DFT results

PBEsol predicts that cubic Ba2MgMnO6 [Fm-3m] has a net magnetic moment μ of 0.10 μB per atom.
LDA predicts that Mn2FeGaN [P4/mmm] has a net magnetic moment μ of 0.92 μB per atom.
HSE06 predicts that SrCoCuZn [R3m] (on the lattice of SrPdCuZn) has a net magnetic moment μ of 0.48 μB per atom.
LDA (VWN) predicts that cubic CsMnO2 [Fd-3m] has a net magnetic moment μ of 1.00 μB per atom.